Simulation summary

[MACE-MPA-0 (machine-learned potential)] Nb2LiCsO6 (space group R32, no. 155): ΔH_f = -2.37 eV per atom
[GGA-PBE] NbTaV2O8 (space group Immm, no. 71), ferromagnetic configuration: ΔH_f = -2.55 eV per atom